DFT results

Within r²SCAN+rVV10 on rescaled r²SCAN geometries, I trapped at a vacancy of N in HfN (space group Fm-3m) (I next to 6 Hf and 12 N) (remark: not checked against measurements; the lowest interstitial has a host atom off its site, which may take a high barrier to reach; the small cell strains the interstitial, raising its energy; the small cell strains the trapped impurity, raising its energy) is found to have a vacancy trapping energy of interstitial iodine neglecting zero-point energy (positive when trapping is favorable) of 5.85 eV and a vacancy trap binding energy for the iodine interstitial (attraction positive, r2SCAN ZPVE included) of 5.85 eV.